Relaxed structures from a DFT study of these cases:
- an O vacancy with added Cl near the interface of amorphous HfO2 on amorphous SiO2
- an O vacancy near the interface of amorphous HfO2 on amorphous SiO2

They can include metastable forms and reference structures, such as a clean host or a free molecule. Learned potentials proposed many of the starting structures, and made any amorphous part.

A periodic cell (ClHf40O149Si35, charge +1), relaxed in HSE06:
225
Lattice="11 0 0 0 11 0 0 0 24.3671" pbc="T T T"
Si 8.041 2.288 0.143
O 7.025 3.582 0.126
Hf 8.032 7.314 0.12
Hf 3.24 10.651 0.227
O 0.761 8.559 0.48
O 1.155 3.213 0.553
O 7.091 1.129 0.845
Hf 4.359 7.559 0.856
O 9.358 2.741 1.006
Hf 10.607 4.622 1.076
O 8.749 5.68 1.239
Hf 10.781 10.165 1.247
O 1.527 0.182 1.304
O 6.272 8.038 1.267
O 9.062 8.611 1.452
Hf 7.379 10.027 1.527
O 3.99 0.769 1.819
O 3.458 9.228 1.854
O 9.15 0.145 2.004
Hf 2.265 2.049 2.009
O 4.205 3.235 2.251
O 0.597 5.91 2.291
O 3.418 6.679 2.404
Hf 5.713 1.857 2.473
O 7.447 2.847 2.84
Hf 7.806 4.841 2.88
O 5.948 10.771 2.889
O 0.244 9.08 2.998
O 0.311 1.712 3.052
Hf 9.345 1.899 3.102
O 9.819 4.129 3.141
Hf 1.711 7.627 3.239
O 1.878 3.651 3.327
O 5.859 5.399 3.298
Hf 3.818 4.879 3.379
O 7.764 9.27 3.412
Hf 3.809 10.439 3.491
Hf 9.447 8.216 3.584
O 2.627 1.011 3.872
O 8.234 6.59 3.873
Hf 0.36 5.055 4.281
O 2.907 8.751 4.419
O 8.433 0.627 4.488
O 5.505 1.715 4.466
O 2.253 5.998 4.538
O 0.031 7.11 4.544
Hf 1.233 2.098 4.93
Hf 6.849 10.214 4.897
O 7.492 4.383 5.065
O 4.001 3.994 5.181
Hf 6.586 6.296 5.207
O 4.852 10.238 5.185
O 10.009 2.528 5.294
O 6.305 8.272 5.403
O 4.611 6.367 5.617
O 9.257 8.756 5.583
O 0.403 0.325 5.701
O 1.316 3.955 5.774
O 10.091 5.328 5.904
Hf 4.676 2.352 6.113
Hf 4.29 8.391 6.088
Hf 9.377 0.681 6.266
O 2.694 1.761 6.406
Hf 8.8 3.888 6.442
Hf 2.846 5.286 6.476
Hf 9.91 7.238 6.654
O 7.507 10.809 6.774
O 7.818 6.321 6.898
O 3.038 9.786 6.956
O 0.61 8.266 7.247
Hf 1.141 10.223 7.173
O 8.517 2.078 7.365
O 6.147 3.01 7.466
O 3.23 7.046 7.544
O 4.887 0.875 7.61
O 3.622 3.853 7.757
O 1.201 5.596 7.874
O 5.124 8.762 7.926
O 10.289 10.783 7.948
Hf 6.861 1.049 8.3
Hf 2.343 2.258 8.341
O 0.499 2.782 8.371
O 9.186 4.575 8.352
O 5.559 5.739 8.586
O 2.071 0.3 8.689
Hf 4.047 10.357 8.716
O 9.474 7.201 8.797
Hf 7.666 6.085 8.94
Hf 1.674 7.413 8.895
Hf 5.264 3.782 9.156
Hf 0.021 4.492 9.183
Hf 4.7 7.402 9.394
O 3.051 8.79 9.474
O 6.092 10.512 9.494
O 8.518 1.003 9.741
O 3.723 2.359 9.796
O 6.78 7.66 9.802
O 0.384 8.99 9.87
Hf 10.184 10.774 9.936
O 6.196 2.143 10.047
O 7.158 4.425 9.975
O 0.515 6.257 10.223
O 3.056 6.431 10.28
Hf 8.109 2.778 10.676
Hf 10.143 7.663 10.74
O 9.929 3.64 10.827
O 1.516 3.978 10.751
O 8.964 9.357 10.78
Hf 6.929 9.424 10.924
O 0.117 1.019 11.047
O 4.948 8.538 11.22
O 3.924 10.873 11.314
O 8.631 6.495 11.508
Hf 4.182 1.837 11.684
Cl 4.668 4.387 11.676
Hf 1.969 5.709 11.842
Hf 0.386 2.754 11.953
Si 4.088 9.511 12.193
O 7.164 10.888 12.209
O 0.492 7.139 12.442
O 7.96 2.38 12.546
O 2.403 2.018 12.56
O 7.027 8.087 12.835
O 2.727 8.939 12.837
Si 8.168 6.908 12.993
Si 7.032 1.188 13.148
O 5.497 1.688 13.1
O 0.773 4.456 13.25
O 3.107 6.184 13.434
O 5.081 9.715 13.487
O 9.388 7.721 13.696
O 0.247 2.013 13.834
O 7.633 5.736 13.939
Si 1.747 1.517 14.012
Si 10.954 7.408 13.967
Si 6.101 8.628 14.123
O 1.824 10.95 14.108
Si 2.094 9.405 14.271
O 0.688 8.695 14.548
O 7.533 0.87 14.634
O 5.3 7.316 14.57
O 9.507 4.136 14.706
Si 0.077 4.574 14.742
Si 4.14 6.155 14.656
O 4.813 4.675 14.793
O 0.146 6.186 14.973
O 2.702 2.178 15.093
O 7.153 9.308 15.148
Si 8.179 4.893 15.227
O 3.071 9.183 15.521
Si 7.796 10.723 15.708
O 7.043 3.901 15.799
O 0.714 3.91 16.061
Si 5.446 3.892 16.074
O 3.454 6.407 16.109
O 9.36 10.774 16.156
O 4.933 2.373 16.311
O 8.581 5.936 16.402
Si 3.404 1.908 16.52
O 0.379 1.369 16.855
O 3.193 0.39 16.967
Si 3.409 9.806 16.971
O 7.039 0.082 17.072
Si 0.947 2.856 17.27
O 4.957 9.609 17.278
Si 10.071 0.561 17.396
O 4.911 4.648 17.415
Si 4.235 6.118 17.497
O 2.537 2.794 17.559
O 5.516 7.077 17.681
Si 8.89 5.776 17.981
O 9.166 1.694 18.142
O 2.575 9.038 18.103
Si 6.2 10.189 18.089
O 8.823 4.221 18.351
O 10.265 6.506 18.4
O 0.213 3.271 18.646
O 10.413 10.489 18.56
O 3.209 6.464 18.69
O 7.02 8.916 18.652
O 7.774 6.443 18.892
Si 6.521 7.402 18.889
Si 9.647 3.003 18.971
Si 2.634 7.889 19.238
O 5.864 0.125 19.352
O 1.156 7.672 19.743
Si 10.636 7.204 19.813
Si 9.84 10.144 20.038
O 9.773 8.537 20.158
O 5.843 7.14 20.317
O 8.374 10.77 20.285
O 3.57 8.397 20.475
Si 6.905 0.374 20.561
O 9.428 2.864 20.569
O 7.001 1.959 20.813
O 10.431 6.121 21.008
O 10.839 10.813 21.13
Si 4.637 7.494 21.306
Si 8.167 2.773 21.573
O 3.849 6.173 21.784
O 6.268 10.675 21.853
O 7.636 4.233 22.003
O 0.984 7.462 22.509
O 5.355 8.292 22.541
Si 0.364 0.235 22.585
O 0.921 1.774 22.583
Si 10.63 6.515 22.57
O 2.528 4.01 22.782
O 5.118 4.116 22.791
Si 3.795 5.037 22.944
O 1.672 10.199 22.925
O 8.49 1.991 22.975
Si 6.103 9.65 23.048
O 9.373 7.358 23.086
Si 6.609 4.541 23.222
Si 1.886 2.712 23.504
Si 1.558 8.584 23.47
O 10.822 5.288 23.608
O 6.704 6.062 23.68
O 3.133 8.538 23.842
O 7.497 9.333 23.821
O 10.37 10.898 23.78
O 2.994 1.712 24.145
O 5.182 10.292 24.21
O 3.853 5.832 24.34

A periodic cell (ClHf40O149Si35, net moment 1 μB), relaxed in HSE06:
225
Lattice="11 0 0 0 11 0 0 0 24.3671" pbc="T T T"
O 7.006 3.664 0.058
Hf 8.036 7.347 0.126
Si 7.975 2.359 0.153
Hf 3.304 10.786 0.18
O 1.17 3.263 0.529
O 0.726 8.766 0.492
Hf 4.324 7.636 0.843
O 7.017 1.251 0.908
O 9.299 2.795 1.017
Hf 10.575 4.643 1.122
O 1.643 0.267 1.237
O 6.242 8.032 1.181
Hf 10.82 10.412 1.347
O 8.719 5.791 1.407
O 9.018 8.684 1.404
Hf 7.275 10.081 1.477
O 3.98 0.919 1.819
O 3.465 9.308 1.837
O 9.014 0.142 1.965
Hf 2.213 2.115 2.029
O 0.62 5.903 2.278
O 3.451 6.74 2.43
O 4.167 3.412 2.467
Hf 5.654 1.976 2.599
O 0.175 1.419 2.855
O 7.384 3.006 2.928
O 5.851 10.809 2.888
O 0.225 9.132 2.954
Hf 9.25 1.893 3.067
O 9.822 4.129 3.179
Hf 7.897 4.975 3.168
Hf 1.666 7.657 3.221
O 7.571 9.159 3.309
O 1.527 3.486 3.368
Hf 9.365 8.295 3.427
Hf 3.744 10.482 3.463
Hf 4.012 5.114 3.622
O 5.973 5.523 3.603
O 2.554 1.038 3.875
O 8.38 6.67 4.207
Hf 0.393 5.022 4.295
O 8.221 0.601 4.362
O 2.781 8.799 4.433
O 5.351 1.701 4.531
O 2.211 6.002 4.549
O 10.976 7.15 4.45
Hf 6.699 10.124 4.824
Hf 1.145 2.022 4.952
O 10.035 2.337 5.102
O 4.719 10.201 5.17
O 3.938 3.949 5.301
O 7.685 4.45 5.331
O 9.356 9.1 5.333
O 6.161 8.21 5.439
O 4.444 6.378 5.549
O 0.34 0.197 5.67
Hf 6.555 6.244 5.662
O 1.328 3.922 5.771
O 10.2 5.325 5.996
Hf 9.272 0.322 6.058
Hf 4.168 8.425 6.145
Hf 4.487 2.213 6.222
Hf 9.946 7.345 6.285
O 2.478 1.683 6.548
Hf 9.096 3.628 6.474
Hf 2.799 5.221 6.558
O 7.37 10.634 6.682
O 8.087 6.912 6.941
O 8.458 1.829 7.118
O 0.573 8.137 7.207
O 2.897 9.858 7.162
Hf 0.952 10.149 7.207
O 4.958 0.625 7.448
O 6.04 2.868 7.416
O 3.266 6.999 7.637
O 6.021 5.629 7.704
O 9.911 10.364 7.793
O 0.031 3.027 7.869
O 3.484 3.753 7.912
O 5.095 8.767 7.917
O 1.249 5.568 7.96
Hf 6.848 0.972 8.146
O 8.85 4.358 8.334
Hf 1.862 2.286 8.438
O 1.002 0.452 8.748
Hf 7.741 6.125 8.805
Hf 4.084 10.419 8.849
Hf 5.314 4.023 8.942
O 9.704 6.679 9.047
Hf 1.671 7.384 8.952
Hf 10.797 4.63 9.075
Hf 4.686 7.391 9.376
O 3.402 1.39 9.493
O 3.072 8.805 9.522
O 6.124 10.502 9.532
O 8.457 1.12 9.623
O 6.75 7.566 9.769
O 0.381 8.907 9.804
Hf 10.159 10.778 9.772
O 5.952 2.268 10
O 6.974 4.618 10.015
O 1.348 3.437 10.107
O 0.632 6.13 10.397
O 3.041 6.544 10.381
Hf 7.987 2.886 10.539
O 8.967 9.272 10.615
O 9.845 3.709 10.782
Hf 10.211 7.589 10.811
Hf 6.961 9.342 10.917
O 10.771 0.945 11.236
O 4.991 8.407 11.309
O 3.997 10.716 11.308
Hf 4.19 1.708 11.377
Cl 4.161 4.227 11.399
Hf 0.358 2.72 11.71
O 8.74 6.546 11.722
Hf 2.052 5.937 11.99
O 7.232 10.815 12.187
Si 4.136 9.42 12.251
O 2.361 1.869 12.397
O 7.851 2.388 12.384
O 0.536 7.307 12.519
O 5.433 1.591 12.882
O 0.883 4.469 12.9
O 7.128 8.126 12.945
O 2.72 9.011 12.914
Si 6.987 1.169 13.021
Si 8.251 6.946 13.182
O 3.276 6.325 13.484
O 5.122 9.701 13.528
Si 1.756 1.509 13.893
O 0.39 2.401 13.878
O 9.453 7.684 13.987
O 1.379 10.957 14.009
O 7.644 5.761 14.067
Si 0.024 7.315 14.092
Si 6.185 8.694 14.194
Si 1.998 9.504 14.298
O 7.476 0.96 14.548
O 9.52 4.032 14.486
Si 0.159 4.236 14.475
Si 4.271 6.236 14.73
O 5.422 7.391 14.727
O 4.922 4.745 14.815
O 0.288 5.905 14.761
O 0.822 8.523 14.776
O 2.82 1.917 15.001
Si 8.306 4.812 15.212
O 7.212 9.421 15.201
O 3.069 9.552 15.485
Si 7.795 10.881 15.681
O 7.136 3.886 15.85
O 0.689 3.833 15.968
Si 5.535 3.937 16.093
O 3.503 6.449 16.141
O 9.358 10.932 16.132
O 4.969 2.434 16.277
O 8.873 5.758 16.399
Si 3.454 1.931 16.49
O 0.444 1.355 16.912
O 7.036 0.245 17.05
Si 3.447 9.929 16.997
O 3.279 0.509 17.205
Si 0.97 2.881 17.227
O 5.006 9.681 17.211
Si 10.088 0.613 17.42
O 2.575 2.917 17.417
O 5.004 4.706 17.432
Si 4.263 6.146 17.538
O 5.478 7.172 17.747
Si 9.009 5.777 18.002
O 2.623 9.031 18.037
Si 6.232 10.281 18.038
O 9.216 1.768 18.166
O 10.358 6.533 18.459
O 0.271 3.322 18.621
O 8.86 4.286 18.566
O 7.082 9.009 18.558
O 10.369 10.509 18.57
O 3.195 6.455 18.706
O 7.825 6.548 18.716
Si 6.585 7.504 18.853
Si 9.726 3.037 19.04
Si 2.683 7.922 19.214
O 5.868 0.153 19.341
O 1.219 7.771 19.789
Si 10.71 7.254 19.865
Si 9.832 10.176 20.069
O 9.816 8.568 20.195
O 5.998 7.259 20.331
O 8.346 10.75 20.317
O 3.683 8.459 20.381
Si 6.897 0.407 20.56
O 9.525 2.813 20.634
O 7.052 1.991 20.763
O 10.517 6.173 21.06
O 10.801 10.892 21.156
Si 4.72 7.566 21.259
Si 8.207 2.775 21.577
O 3.906 6.248 21.699
O 7.674 4.25 21.939
O 6.218 10.767 21.865
O 0.942 1.884 22.536
O 5.34 8.378 22.529
Si 0.37 0.35 22.594
Si 10.654 6.587 22.628
O 1.008 7.533 22.592
O 2.532 4.12 22.749
O 5.132 4.199 22.711
Si 3.818 5.13 22.881
O 1.678 10.31 22.886
O 8.441 2 22.995
Si 6.122 9.706 23.044
Si 6.634 4.6 23.141
O 9.386 7.43 23.092
Si 1.916 2.804 23.469
Si 1.54 8.726 23.501
O 6.77 6.122 23.559
O 10.782 5.352 23.668
O 10.421 0.079 23.838
O 3.126 8.674 23.839
O 7.521 9.376 23.778
O 3.058 1.805 24.043
O 3.865 5.941 24.265
O 5.274 10.334 24.28

A periodic cell (ClHf40O149Si35, charge -1), relaxed in HSE06:
225
Lattice="11 0 0 0 11 0 0 0 24.3671" pbc="T T T"
O 7.012 3.67 0.042
Si 7.971 2.357 0.149
Hf 8.053 7.342 0.127
Hf 3.331 10.797 0.162
O 1.212 3.244 0.515
O 0.747 8.787 0.5
Hf 4.332 7.639 0.844
O 7.009 1.251 0.89
O 9.304 2.79 0.996
Hf 10.591 4.625 1.114
O 1.671 0.282 1.191
O 6.255 8.019 1.168
O 8.746 5.776 1.374
O 9.021 8.678 1.395
Hf 10.838 10.453 1.364
Hf 7.274 10.084 1.469
O 3.986 0.927 1.809
O 3.485 9.312 1.823
O 9.003 0.141 1.948
Hf 2.219 2.108 2.042
O 0.64 5.883 2.26
O 3.46 6.742 2.421
O 4.149 3.41 2.477
Hf 5.647 1.979 2.618
O 0.16 1.359 2.783
O 7.389 2.994 2.897
O 0.232 9.145 2.944
O 5.854 10.817 2.885
Hf 9.254 1.886 3.063
Hf 7.913 4.962 3.147
O 9.837 4.116 3.153
Hf 1.668 7.655 3.207
O 7.572 9.164 3.295
O 1.493 3.448 3.373
Hf 9.37 8.305 3.411
Hf 3.744 10.475 3.461
Hf 4.025 5.125 3.639
O 5.987 5.512 3.575
O 2.536 1.02 3.864
O 8.394 6.671 4.162
Hf 0.406 5.014 4.291
O 8.231 0.602 4.354
O 10.983 7.153 4.422
O 2.782 8.798 4.405
O 5.345 1.714 4.543
O 2.216 6.001 4.535
Hf 6.699 10.115 4.821
Hf 1.167 2.018 4.985
O 10.064 2.329 5.076
O 4.723 10.191 5.154
O 3.934 3.947 5.295
O 7.741 4.435 5.262
O 9.364 9.108 5.312
O 6.168 8.206 5.421
O 4.462 6.366 5.534
Hf 6.592 6.235 5.629
O 0.354 0.189 5.684
O 1.342 3.927 5.771
O 10.216 5.331 5.973
Hf 9.285 0.306 6.051
Hf 4.173 8.408 6.142
Hf 4.507 2.238 6.264
Hf 9.962 7.35 6.264
Hf 9.113 3.622 6.462
O 2.483 1.677 6.556
Hf 2.813 5.223 6.587
O 7.375 10.634 6.669
O 8.112 6.953 6.909
O 8.479 1.822 7.099
O 2.905 9.871 7.124
O 0.556 8.141 7.215
Hf 0.967 10.144 7.228
O 4.962 0.608 7.431
O 6.06 2.842 7.438
O 6.158 5.496 7.538
O 3.208 7.039 7.588
O 9.9 10.356 7.793
O 0.033 3.023 7.853
O 3.499 3.721 7.896
O 5.096 8.741 7.895
O 1.254 5.55 7.979
Hf 6.85 0.977 8.124
O 8.866 4.382 8.29
Hf 1.866 2.276 8.447
O 0.976 0.456 8.756
Hf 7.706 6.129 8.76
Hf 4.104 10.384 8.832
Hf 5.308 4.129 8.96
Hf 1.666 7.385 8.966
Hf 10.781 4.622 9.074
O 9.674 6.665 9.063
Hf 4.688 7.402 9.432
O 3.385 1.349 9.489
O 3 8.843 9.491
O 6.135 10.508 9.52
O 8.436 1.119 9.617
O 6.752 7.595 9.75
O 0.343 8.905 9.811
Hf 10.145 10.766 9.772
O 7.019 4.604 9.998
O 5.91 2.286 10.068
O 1.335 3.416 10.105
O 0.602 6.11 10.414
O 2.997 6.613 10.437
Hf 7.955 2.863 10.559
O 8.946 9.277 10.638
O 9.825 3.682 10.77
Hf 10.18 7.575 10.804
Hf 6.944 9.353 10.914
O 10.742 0.931 11.248
Hf 4.215 1.726 11.348
O 4.028 10.724 11.332
Cl 4.104 4.249 11.381
O 4.992 8.398 11.371
Hf 0.345 2.708 11.704
O 8.736 6.555 11.776
Hf 2.021 5.952 12.004
O 7.19 10.827 12.197
Si 4.14 9.438 12.284
O 2.345 1.865 12.391
O 7.832 2.392 12.417
O 0.503 7.325 12.533
O 5.402 1.613 12.915
O 0.842 4.464 12.898
O 2.717 9.025 12.932
Si 6.951 1.178 13.038
O 7.123 8.143 12.983
Si 8.243 6.965 13.225
O 3.243 6.324 13.515
O 5.106 9.72 13.579
Si 1.75 1.511 13.882
O 0.379 2.398 13.887
O 1.364 10.96 14.031
O 7.627 5.776 14.105
Si 0.01 7.318 14.107
O 9.438 7.691 14.051
Si 6.169 8.7 14.22
Si 1.986 9.508 14.31
O 9.501 4.029 14.501
Si 0.141 4.229 14.469
O 7.449 0.954 14.565
Si 4.251 6.24 14.744
O 5.401 7.395 14.743
O 4.911 4.752 14.834
O 0.277 5.901 14.765
O 0.82 8.518 14.795
O 2.81 1.917 15.001
Si 8.296 4.815 15.23
O 7.192 9.417 15.244
O 3.056 9.555 15.502
Si 7.774 10.883 15.698
O 7.127 3.891 15.875
O 0.671 3.831 15.97
Si 5.525 3.941 16.105
O 9.338 10.935 16.146
O 3.493 6.45 16.164
O 4.961 2.437 16.283
O 8.874 5.751 16.42
Si 3.445 1.934 16.484
O 0.437 1.351 16.919
Si 3.436 9.936 17.008
O 7.018 0.255 17.07
O 3.278 0.517 17.212
Si 0.962 2.881 17.222
O 4.99 9.674 17.239
Si 10.079 0.613 17.426
O 2.566 2.919 17.413
O 4.991 4.7 17.452
Si 4.267 6.148 17.549
O 5.5 7.16 17.736
Si 9.018 5.777 18.018
O 2.606 9.046 18.052
Si 6.222 10.281 18.053
O 9.212 1.771 18.175
O 10.37 6.532 18.468
O 0.272 3.321 18.623
O 8.863 4.29 18.591
O 7.083 9.01 18.558
O 10.36 10.509 18.575
O 3.212 6.474 18.724
O 7.841 6.557 18.737
Si 6.593 7.503 18.852
Si 9.73 3.036 19.049
Si 2.686 7.937 19.226
O 5.859 0.141 19.363
O 1.224 7.775 19.802
Si 10.718 7.254 19.875
Si 9.831 10.175 20.077
O 9.818 8.566 20.2
O 5.99 7.258 20.322
O 8.341 10.74 20.325
O 3.688 8.481 20.387
Si 6.897 0.41 20.57
O 9.539 2.805 20.641
O 7.062 1.996 20.744
O 10.533 6.169 21.063
O 10.799 10.895 21.157
Si 4.721 7.577 21.259
Si 8.213 2.773 21.575
O 3.904 6.261 21.694
O 7.685 4.252 21.925
O 6.223 10.793 21.886
O 0.952 1.883 22.524
O 5.356 8.39 22.514
Si 0.379 0.349 22.595
Si 10.675 6.578 22.635
O 1.022 7.53 22.604
O 2.547 4.12 22.732
O 5.144 4.212 22.686
Si 3.826 5.135 22.872
O 1.683 10.305 22.867
O 8.432 1.993 22.987
Si 6.143 9.707 23.047
Si 6.645 4.608 23.127
O 9.404 7.42 23.091
Si 1.949 2.789 23.45
O 6.782 6.131 23.535
Si 1.551 8.732 23.507
O 10.808 5.333 23.656
O 10.43 0.085 23.838
O 3.143 8.678 23.825
O 7.544 9.371 23.763
O 3.11 1.784 23.959
O 3.877 5.942 24.255
O 5.303 10.318 24.295
